## Y16C7AsS8 [P-1, #2]
DFT-HSE06 results
V/N: 19.4 Å³ per atom

## BaPt4As6 (barium platinum arsenide) [C2/c, #15]
DFT-r2SCAN results
V/N: 20.1 Å³ per atom

## alpha-zirconium, (20-23) facet
DFT-r2SCAN results
specific surface energy: 1.80 J m⁻²
lab value: Zr (α (hcp), P63/mmc): mean surface energy = 1.9 J/m²

## Al2C (aluminum carbide) [P6_3/mmc, #194]
DFT-r2SCAN results
V/N: 13.1 Å³ per atom